Computed values

compound & case & method & remark & shortest distance from the molecule's H to the surface's O [Å] & net Bader charge of the adsorbed molecule [e] \\
\hline
amorphous WO3 with 4.1 OH per nm² (a model of tungsten's native oxide), carrying the product of O-H* + Mo(cht)(CO)3 → O-Mo(CO)3(cht·H)* & H2 adsorbed, 1.46 nm² cell & r²SCAN+rVV10 & one patch of a glass that a learned potential made; the precursor's own reaction is doubtful & 2.77 & 0.00 \\
model SiOCH: methylated a-SiO₂, 2.8 Si-CH₃ nm⁻², 1.4 OH nm⁻² & H2 adsorbed on a full inhibitor layer of butanoic acid (bound by nPrCOOH + OH* → C4H7O2* + H2O; 0.7 per nm²), 1.45 nm² cell & r²SCAN+rVV10 & one patch of a glass that a learned potential made; the slab may have a lower form & 2.59 & 0.00 \\
a-MoO₃ surface (4.1 OH nm⁻²) representing the native oxide of molybdenum & H2O adsorbed on a full inhibitor layer of butylphosphonic acid (bound by BuPO3H2 + OH* → PC4H10O3* + H2O; 3.4 per nm²), 1.46 nm² cell & r²SCAN+rVV10 & one patch of a glass that a learned potential made & 1.91 & 0.01 \\
Cu2O(100) with 5.6 bridging OH per nm² (a model of copper's native oxide), carrying the product of MoCp2H2 → MoH(C5H5)2* + H* & H2 adsorbed, 1.43 nm² cell & r²SCAN+rVV10 & - & 2.62 & -0.01 \\
disordered RuO2 layer on Ru(0001), with 3.8 OH per nm² (a model of ruthenium's native oxide), carrying the product of WF6 → WF5* + F* (with further changes of bonds) & H2 adsorbed, 1.57 nm² cell & r²SCAN+rVV10 & one patch of a glass that a learned potential made; the precursor's own reaction is doubtful & 2.46 & 0.01 \\